Computed values

Calculations on tetragonal Sn2PdAg5 (I4/mmm) with GGA-PBEsol yield a formation energy of -0.10 eV per atom.

With GGA-PBEsol, we obtain for MgGeO3 ilmenite a formation energy of -2.27 eV per atom. Experimentally, MgGeO3 (phase not stated) has a formation enthalpy of -1208.3 kJ/mol (298 K).

Calculations on La4Pt4SbAs3 (Imm2) with r²SCAN-L (remark: doubtful: it includes the strain energy of another functional's geometry) yield a formation energy of -1.35 eV per atom.

With rev-vdW-DF2, we obtain for tetragonal AlAg2Y3 (P4/mmm) a formation energy of -0.40 eV per atom.